{"formula": "Li3CaYSiN4", "sg": "C2/m", "xc": "r2SCAN", "bulk modulus [GPa]": 109}
{"formula": "HgScInSnS6", "sg": "I41md", "xc": "r2SCAN+rVV10", "bulk modulus [GPa]": 58}
{"formula": "BaSi5BO2N7", "sg": "P1", "xc": "r2SCAN", "bulk modulus [GPa]": 183}
{"formula": "RbKPdTeO5", "sg": "P21/m", "xc": "r2SCAN", "bulk modulus [GPa]": 77}
{"formula": "Pb2SnO6", "sg": "P42/mnm", "xc": "r2SCAN", "bulk modulus [GPa]": 160}
{"formula": "Y5Rh2Bi", "sg": "I4/mcm", "xc": "r2SCAN", "bulk modulus [GPa]": 61}
{"formula": "Cu2ZnSnSe3S", "sg": "P1", "xc": "r2SCAN", "bulk modulus [GPa]": 67}
{"formula": "Na2ScSbTe4", "sg": "P2/m", "xc": "r2SCAN+rVV10", "bulk modulus [GPa]": 35}